| Crystal | Space group | Case | Method | Specific surface energy [J/m^2] |
|---|---|---|---|---|
| (10-10)-oriented AlB2-type BaGa2 surface | P6/mmm | terminated by half a plane of Ba, with Ga beneath | r2SCAN meta-GGA | 0.89 |
| (100)-oriented Sc3FeSi3 surface | C2/m | terminated by half a plane of Sc, with half a plane of Si, half a plane of Si, half a plane of ScFe, half a plane of ScFe, half a plane of Si, Si, Sc, half a plane of Si, half a plane of Sc and Sc beneath | r2SCAN meta-GGA | 1.69 |
| CsCl-type MgPd | Pm-3m | (100) surface, ending in half a plane of Pd over Mg | r2SCAN meta-GGA | 1.60 |
| rock-salt YS | Fm-3m | (110) surface, ending in YS over YS | r2SCAN meta-GGA | 1.15 |